Calculated properties

1. an O vacancy with 2 N in place of 2 O beside it near the interface of amorphous SiO2 on amorphous InGaZnO4 (model 2), 0.5 Å into the amorphous InGaZnO4 from interface 2: DFT-r2SCAN (remark: one site in one model; a metastable level in HSE06; the glass itself may hold the carrier; includes a wider rearrangement of the stack; the same calculation in HSE06 missed its lab check) transition level above valence band of amorphous InGaZnO4 (+1/0) 0.42 eV